Simulation summary

According to HISS, interstitial Si (Si_i) in quartz (silicon dioxide) (P3221) (net magnetization 1 μB (q = +3), 0 μB (q = +2)) (remark: one charge is never the lowest (negative U); an unsure charge correction; such barriers missed their lab check, and real ones can be far lower) has a classical barrier to hole trapping by the defect in charge state +2, from configuration-coordinate curves of 0.00 eV and an E_b (Marcus), hole capture, q = +2 of 0.00 eV. At the r²SCAN level, an O atom (neighbours Zn at 2.00 Å (which has 4 O), Zn at 2.01 Å (5 O), Zn at 2.07 Å (4 O), In at 2.18 Å (5 O); 2.35 Å from the defect) at interstitial H (charge 0; as H on metal; nearest metals Zn at 1.7 Å, Zn at 1.7 Å, Ga at 2.8 Å, In at 3.1 Å and In at 3.2 Å) in amorphous InGaZnO4 generated with a cooling rate of 3 K/ps (remark: a learned potential made the glass; the structure isn't a minimum in HSE06; this form is never the stable one in HSE06) shows an isotropic ¹⁷O hyperfine constant a_iso of -47.0 MHz, a ¹⁷O HFC tensor principal value of least magnitude of -18.0 MHz, a principal value of A(¹⁷O) with the second-largest magnitude of -18.0 MHz and a principal ¹⁷O hyperfine coupling constant of largest magnitude of -106 MHz. According to r2SCAN-D4//ωB97X-D3(BJ), the reaction AlCl2(OCH2CF3)(g) + e⁻ → AlCl(OCH2CF3)(g) + Cl⁻(g) (remark: not checked against measurements) has a thermodynamic threshold energy at 0 K of 1.48 eV. According to ωB97M-V//ωB97X-D3(BJ), WS2⁻(g) → WS(g) + S⁻(g) (remark: not checked against measurements; a ground state's spin is unsure) has a ΔE of dissociation at 0 K of 5.46 eV. At the r2SCAN-D4/SMD//B3LYP-D4 with no outer waters and a literature proton hydration energy level, [Mn(NH2OH)(H2O)5]2+ = [Mn(NH2OH)(OH)(H2O)4]+ + H+ (aqueous) (ligand, in any protonation state: hydroxylamine) (remark: the same calculation in ωB97M-V/SMD missed its lab check; the method's mean absolute error on like measurements is 4.0 log units) shows an acid ionization constant (pK_a) at 25 °C of 7.1. At the r2SCAN+rVV10 level, the Pt(111)/w-Al0.86Sc0.14N(0001)/Pt(111) capacitor in short circuit (8 cation layers thick, ordered alloy with minority cations in zigzag chains, fcc Pt strained to match the film, abrupt interfaces, single domain) (remark: this method missed its lab check; includes any change in the interface's bonding) shows an n-type Schottky barrier for P away from the electrode relative to P toward it of -0.23 eV, an electron barrier change ΔΦ_n upon switching, scaled to the thick-film limit (polarization away from the electrode minus toward it) of -0.23 eV and a λ_eff of the electrode/film interface of -0.008 Å. At the scalar-relativistic ωB97M-V level, an isolated system of one neutral beryllium atom and one neutral argon atom (state: lowest found, energy reference: free atoms) (remark: not checked against measurements) shows an E_int at R = 0.3 Å of 809.3 eV, an E_int at R = 0.35 Å of 568.3 eV, an E_int at R = 0.4 Å of 409.5 eV, an E_int at R = 0.45 Å of 303.3 eV, an E_int at R = 0.5 Å of 231.2 eV and an E_int at R = 0.6 Å of 145.8 eV. According to r2SCAN+rVV10, the reaction EtI → C2H4I* + H* (by C-H scission; EtI = iodoethane) on pristine Cu(111) (0.88 nm² surface unit cell) (remark: this method missed its lab check on barriers; a lower path may exist) has an activation energy E_a referenced to the adsorbed state of 1.51 eV and an energy of the transition state with respect to the separated reactants of 0.65 eV. According to r²SCAN, an O atom (bonded to 2 Ga and 1 Zn; 3.53 Å from the defect) at interstitial H (charge +1; as a hydroxyl; nearest metals Ga at 2.4 Å, In at 2.7 Å, In at 2.7 Å, Ga at 3.0 Å and Zn at 3.3 Å) in amorphous In-Ga-Zn oxide (In:Ga:Zn = 1:3:2) (remark: not checked against measurements; a learned potential made the glass; without the cell's charged background, about 0.2 eV higher per unit of positive charge; with the core hole its sign may differ) has an initial-state O 1s core-level binding energy shift relative to the O average in the defect-free film of 0.11 eV and a defect-induced initial-state shift in the O 1s binding energy of the same atom of 0.06 eV. According to optB88-vdW//r2SCAN+rVV10, the reaction Ru(tmm)(CO)3 → C7H5O3Ru* + H* (by C-H scission; Ru(tmm)(CO)3 = tricarbonyl(trimethylenemethane)ruthenium) at a full inhibitor layer of (dimethylamino)trimethylsilane (bound by SiMe3(NMe2) → SiC5H14N* + ½ H2; 1.8 per nm²) on pristine Pt(111) (1.67 nm² surface unit cell) (remark: not checked against measurements; other bonds change too; the inhibitors move aside, over an unknown barrier) has a reaction energy from the separated reactants to the adsorbed products of -0.58 eV. At the ωB97X-D3(BJ) level, gaseous TaCl5(thf)⁺ (doublet, cation of: pentachloro(tetrahydrofuran)tantalum) shows a Hirshfeld charge on Ta of 0.60 e, a least positive Hirshfeld partial charge among the chlorine atoms of -0.03 e, a most positive chlorine Hirshfeld atomic charge of 0.05 e, a Hirshfeld charge on the tetrahydrofuran ligand of 0.37 e, a Hirshfeld spin density on Ta of 0.01 and a minimum Hirshfeld atomic spin population ρ_s(Cl) of 0.00. At the rev-vdW-DF2//r2SCAN+rVV10 level, the reaction H(surface) + HI(g) → I(surface) + H2(g) on partially I-substituted Si(100)-(2×1):H (one H per dimer atom, 1.7 H nm⁻² exchanged for I) (surface unit cell of 1.18 nm²) (remark: r2SCAN+rVV10 missed its lab check on metals) shows a mean energy change of the reaction on going from zero to this coverage of -0.96 eV and an average reaction energy from 0.8 per nm² to this coverage of -0.96 eV. At the r2SCAN-D4//ωB97X-D3(BJ) level, the reaction MoCl(CO)2(g) + e⁻ → Mo(CO)2⁻(g) + Cl(g) (remark: not checked against measurements; a ground state's spin is unsure) shows a thermodynamic threshold energy at 0 K of 2.93 eV. According to r2SCAN + SOC + Boltzmann transport with a constant relaxation time, Ni5Ge3 (C2/c) (r2SCAN-optimized geometry, lattice parameters a > b > c) (remark: the same calculation in r2SCAN missed its lab check on Hall coefficients for a constant mean free path) has an ordinary R_H at 295 K (low-field limit, directional average, negative if electron-like) of 0.732 ×10⁻¹⁰ m³/C. At the ωB97M-V//ωB97X-D3(BJ) level, the gas-phase dissociation Zn(NMe2) → Zn + NMe2 (remark: not checked against measurements) shows a bond strength (BDE, 0 K) of 0.32 eV. According to LDA, P21/c Hf0.5Zr0.5O2 with 3.12% of the cations replaced by Ga and 3.12% by Ta (cell and ions relaxed to zero stress, single Hf15Zr15GaTaO64 SQS cell) has a one third of the trace of the static dielectric tensor at fixed strain of 18.8, an ε_min^S (static, smallest principal value) of 15.4, an intermediate principal value of the clamped static dielectric tensor of 19.6 and a maximum principal static dielectric constant, strain-clamped of 21.5. According to optB88-vdW//rev-vdW-DF2, the cleavage of surface-bound HI into adsorbed H and I atoms on the Ru/Si-terminated (110) facet of RuSi (isostructural with CsCl) (remark: the same calculation in rev-vdW-DF2 missed its lab check; the saddle is mainly another motion than the bond's breaking) has an activation barrier relative to the adsorbed reactant of 0.03 eV and a TS energy vs. gas-phase reactant of -0.52 eV. At the r²SCAN level, a hydroxyl's O at interstitial H (charge -1; with two electrons trapped on metals) in Ga2O3 (amorphous) (remark: such values missed their lab check; a learned potential made the glass; most sites include a lasting rearrangement of the glass; most sites are probably less stable than at charge +1) shows a mean absolute nuclear quadrupole coupling constant C_Q of oxygen-17 across 16 sites of 6.28 MHz, a minimum absolute nuclear quadrupole coupling constant C_Q of oxygen-17 among 16 sites of 3.79 MHz, a max abs(C_Q) of ¹⁷O over 16 sites of 7.41 MHz and a 1σ width of the distribution of oxygen-17 quadrupolar coupling (C_Q) magnitudes over 16 sites of 0.99 MHz. According to GGA-PBEsol, hexagonal Al0.75Sc0.25N (layered, basal planes fixed flat) with 12.5% Mg cation-site occupancy and a compensating N-site vacancy fraction of 4.17% (cell and ions relaxed to zero stress, single Al30Sc12Mg6N46 SQS cell) (remark: not checked against measurements) has a relative energy (wurtzite phase = 0) of 15.9 meV per formula unit. According to HSE, Au on Te's site in free-standing monolayer 2H-MoTe2 (remark: not checked against measurements) has a formation energy when neutral (from fcc Au and solid Te) of 2.41 eV. At the r2SCAN with semicore states level, an O atom (bonded to 1 Ga and 2 Zn at 1.90 to 1.94 Å) in In-Ga-Zn oxide (amorphous, 4:2:3 metal atomic ratio) (quenched sample no. 6, free of defects) (remark: such values missed their lab check; a learned potential made the glass) shows a ¹⁷O quadrupolar coupling constant C_Q of 3.41 MHz. According to CCSD(T)//ωB97X-D3(BJ), the gas-phase ion-pair formation e⁻ + TeEtF → TeF⁻ + C2H5⁺ + e⁻ (remark: not checked against measurements) has a thermodynamic threshold energy at 0 K of 8.20 eV. According to ωB97M-V//PBE0-D3(BJ), the gas-phase reaction PCl3 + H2O → PCl2(OH) + HCl (remark: not checked against measurements; the barrier from the reactants' complex may be much higher) has an apparent enthalpy barrier of the single step at 298 K, relative to infinitely separated reactants of 177.7 kJ mol⁻¹, a one-step Gibbs free energy barrier at 298 K and 1 bar relative to the separated reactants of 219 kJ mol⁻¹, a one-step Gibbs free energy barrier at 500 K and 1 bar relative to the separated reactants of 248 kJ mol⁻¹ and a one-step Gibbs free energy barrier at 700 K and 1 bar relative to the separated reactants of 278 kJ mol⁻¹. According to HSE06 ΔSCF on r2SCAN geometries, an O atom (of a hydroxyl; neighbours Zn at 2.05 Å (which has 4 O), Zn at 2.06 Å (4 O), Zn at 2.08 Å (5 O); H at 0.985 Å; 0.98 Å from the defect) at interstitial H (charge +1; as a hydroxyl; nearest metals Zn at 2.5 Å, Zn at 2.5 Å, Zn at 2.6 Å, Zn at 2.6 Å and Zn at 2.6 Å) in amorphous In-Zn oxide (In:Zn = 1:3) (remark: a learned potential made the glass; includes a lasting rearrangement of the glass; without the cell's charged background, about 0.2 eV higher per unit of positive charge) has an O 1s core-level shift (CLS) from the mean O binding energy in the pristine film of 1.37 eV. According to r²SCAN, a free-standing 0.27 nm thick (11-20) film of Ru (P63/mmc) (2 atomic layers) (remark: not checked against measurements; magnetic here, unlike the bulk, perhaps spuriously) has an excess energy with respect to bulk at 0 K of 1.886 eV per atom and an excess energy per unit nominal surface area at 0 K of 3.02 J/m2. According to LDA + Landauer transport, the Σ37 (610)[001] symmetric tilt grain boundary in CsCl-type RuAl (remark: the same calculation in r2SCAN missed its lab check on pure metals' clean boundaries; its magnetic state is unsure) has a spin-up specific resistance of 1.16 fΩ m² and a specific resistance for spin-down electrons of 1.16 fΩ m². According to r2SCAN+rVV10//rev-vdW-DF2, the reaction AlI* → Al* + I* on Mo(321) (remark: this method puts whole depositions too far uphill) has an energy of reaction with all species adsorbed separately of -0.39 eV. According to ωB97M-V/SMD//B3LYP-D4, the aqueous cleavage of the Hf-O bond of Hf(OH)3-OY(OH)2(H2O) (a cluster model of doped or mixed HfO2) by HF2⁻ (with 3 extra explicit water molecules and 1 M etchant, route where the new group first attaches to the metal) (remark: this method missed its lab check; no saddle was found, so a constrained structure stands in for it; includes the metal's uptake of water; the metal may hold too few waters; forms with a further bridge, which can be much lower, were left out) has a Gibbs energy ΔG of the Hf–O bond-breaking transition state TS3 at 25 °C referenced to infinitely separated reactants of -100.0 kJ mol⁻¹. According to transition-state theory on r2SCAN+rVV10, the reaction O-H* + Hf(NEtMe)4 → O-Hf(NEtMe)3* + HNEtMe (Hf(NEtMe)4 = tetrakis(ethylmethylamido)hafnium) at a full inhibitor layer of (dimethylamino)trimethylsilane (bound by SiMe3(NMe2) + H* → SiC3H9* + C2H7N; 2.5 per nm²) on amorphous HfO2 with 6.7×10¹⁴ OH/cm² (1.19 nm² supercell, gas pressure 10 Pa) (remark: not checked against measurements; a surface atom is drawn up, over an unknown barrier; from a constrained structure, not a true saddle; one patch of a glass that a learned potential made; other bonds change too; the top may be a constrained point on the way into the layer; with estimated vibrations) has a log10 of the site-normalized net reaction rate in s⁻¹ at 150 °C, with competing channels neglected of -15.4, a log10 of the site-normalized net reaction rate in s⁻¹ at 250 °C, with competing channels neglected of -13.9 and a log10 of the site-normalized net reaction rate in s⁻¹ at 350 °C, with competing channels neglected of -12.8. According to GGA-PBEsol, Ti substituting for Si at the (101) twin boundary in C54 TiSi2 (one antisite atom per 0.80 nm², with a the shortest axis and c the longest) (remark: not checked against measurements) has an E_seg(free surface) − E_seg(interface) per antisite atom in the Rice-Wang model, with E_seg negative if bound and the surface site the one left by cleavage of -0.84 eV. At the transition-state theory on HSE06-D3(BJ)//r2SCAN+rVV10 level, the reaction C11H19O2* + H* → Hthd at a full inhibitor layer of 2,2,6,6-tetramethyl-3,5-heptanedione (enol) (bound by Hthd + OH* → C11H19O2* + H2O; 1.8 per nm²) on amorphous Al2O3 with 7.2 OH per nm² (1.11 nm² cell) (remark: r2SCAN+rVV10 missed its lab check on layers' densities and losses; crowded by its periodic images; one patch of a glass that a learned potential made; the slab has a lower form) shows an Arrhenius E_a of the forward reaction at 250 °C of 1.42 eV, a log10 of the forward rate coefficient in s⁻¹ at 250 °C of -0.6 and a log10 k_r (reverse reaction, k_r in s⁻¹) at 250 °C of 12.4. According to harmonic transition-state theory on RPBE//rev-vdW-DF2, the elementary step Al(CH3CH(CH2)CH3)3I* → Al(CH3CH(CH2)CH3)2I* + CH3CH(CH2)CH3* over the Al-terminated (110) surface of Al3Ti has a 200 °C forward rate constant, log10(k/s⁻¹) of -1.8, a 300 °C forward rate constant, log10(k/s⁻¹) of 0.6, a 400 °C forward rate constant, log10(k/s⁻¹) of 2.2 and a log10 of the site-normalized backward rate constant in s⁻¹ at unit coverages, 300 °C of -0.9.